Calculated properties

Within rev-vdW-DF2, the band of the O-H stretch of weakly hydrogen-bonded OH bonded to La and Si (mixed with the O-H stretch of weakly hydrogen-bonded OH bonded to Si; one mode per cell) at the reacting site after the step La-O-H* + Hf(NMe2)4 → La-O-Hf(NMe2)3* + HNMe2 (earlier: LaCp3 binds at O-H and loses Cp as CpH, then H2O replaces the grafted group's Cp with OH, releasing CpH (twice)) on α-cristobalite SiO₂(101) slab bearing 4.9 single silanols (≡Si-OH) per square nanometer of surface (1.6 nm² cell) (remark: such values missed their lab check in r2SCAN+rVV10; other bonds also changed, which the equation doesn't show; the product may have lower forms) is found to have a vibrational frequency in the harmonic approximation of 3522 cm^-1.